Calculated properties

## PtI2 on the (111) surface of platinum
rev-vdW-DF2 results
shortest bond between an Pt atom of the adsorbate and an Pt atom of the surface: 2.60 Å
shortest I–Pt bond length between adsorbate and surface: 2.67 Å
Pt-I bond length of the adsorbed species: 2.62 Å